Calculated properties

Hf$_2$BeB$_3$ (hafnium beryllium boride) [P$\bar{6}$m2, no. 187]
functional: r2SCAN
formation energy: -0.84 eV/atom

Al$_{25}$Si$_4$ (aluminum silicide) [I$\bar{4}$3m, no. 217]
functional: r2SCAN
formation energy: 0.15 eV/atom

Hf$_4$Be$_2$GeSiTe$_2$ [Pmm2, no. 25]
functional: r2SCAN+rVV10
formation energy: -0.75 eV/atom

TlAuS (thallium gold sulfide) [Cmcm, no. 63]
functional: r2SCAN
formation energy: -0.31 eV/atom

Zr$_3$TiO$_8$ (zirconium titanium oxide) [P1, no. 1]
functional: r2SCAN
formation energy: -3.62 eV/atom

MgNb$_6$O$_{16}$ (magnesium niobium oxide) [P1, no. 1]
functional: PBEsol
formation energy: -2.68 eV/atom

GeSi$_6$Se$_{12}$S$_2$ [I$\bar{4}$, no. 82]
functional: r2SCAN
formation energy: -0.49 eV/atom

half-Heusler ScPtSb [F-43m]
functional: r2SCAN
formation energy: -1.31 eV/atom

Zr$_3$Mo$_2$Ge$_3$ (zirconium molybdenum germanide) [P6$_3$/mcm, no. 193]
functional: r2SCAN
formation energy: -0.64 eV/atom

MgCd$_2$S$_3$ (magnesium cadmium sulfide) [Cmc2$_1$, no. 36]
functional: r2SCAN
formation energy: -1.09 eV/atom

CuHgZnGaSeS$_3$ [P1, no. 1]
functional: r2SCAN
formation energy: -0.62 eV/atom

Ac2O3 [Cmcm]
functional: r2SCAN
formation energy: -3.59 eV/atom